Calculated properties

At the ωB97M-V//r2SCAN+rVV10 level, the etch step (*O)Si(CH3)3 + H2O(g) → (*O)Si(CH3)2(OH) + CH4(g) (H2O replacing CH3) on α-cristobalite SiO2(101) with 2.4 -OSi(CH3)3 nm⁻² and 2.4 OH nm⁻² (1.63 nm^2 surface supercell) (remark: not checked against measurements; includes a rearrangement after desorption) shows a desorption energy of the product molecule of -0.03 eV.